Calculated properties

Within r2SCAN+rVV10, monoclinic Mn2PtSe6 (space group C2/m) is found to have a mean Mn spin magnetic moment including the spin polarization it induces of 3 μ_B.
trigonal I7Mn3Se (space group P3m1) was studied in r²SCAN, where its mean Mn spin magnetic moment including the spin polarization it induces equals 4 μ_B.